r2SCAN predicts that TaMnPd6 intermetallic (P4/mmm, tetragonal) has a net magnetic moment of 0.00 μB per atom.
r2SCAN+rVV10 gives the (311) surface of bismuth selenide (BiSe2) (C2/m, monoclinic) a surface energy of 0.43 J/m².
HSE06 gives calcium gadolinium telluride (Ca3GdTe4) (R-3m, rhombohedral) a calculated band gap of 0.00 eV.
r2SCAN gives strontium gold antimonide (Sr2AuSb) (Fm-3m, cubic) a volume of 30.7 Å³ per atom.
derived from AMSET without the carriers' screening of phonons (r2SCAN's bands fitted to HSE06's, with spin-orbit coupling), and from the phonons' Boltzmann equation (r2SCAN+rVV10) gives copper tungsten selenide (Cu2WSe4) (I-42m, tetragonal) a peak figure of merit with electrons at 600 K for the lattice scaled from 300 K of 0.342.
r2SCAN predicts that CuSbS (Pnma, orthorhombic) (carriers: electrons, per-atom: 0.05) has a superconducting temperature with 0.05 electrons per atom in r2SCAN of 4.4 K, a superconducting temperature by anisotropic theory with 0.05 electrons per atom in r2SCAN of 4.7 K, an electron-phonon coupling λ with 0.05 electrons per atom in r2SCAN of 0.76 and a logarithmic mean energy of the phonons that couple with 0.05 electrons per atom in r2SCAN of 10.2 meV.
Boltzmann equation in the hybrid HSE06 predicts that barium copper indium fluoride (BaCuInF7) (C2/c, monoclinic) (remark: without scattering by spins) has a ratio of the best direction's lattice thermal conductivity to the worst's at 300 K by the Boltzmann equation in HSE06 of 2.07, a lattice thermal conductivity in its worst direction at 300 K by the Boltzmann equation in HSE06 of 0.83 W/(m K) and a mean lattice thermal conductivity in HSE06 at 300 K of 1.3 W/(m K).
r2SCAN+U predicts that zinc nickel manganese oxide (ZnNiMnO4) (Imma, orthorhombic) has a density of 5.67 g/cm³ and an energy above competing phases of 20 meV/atom.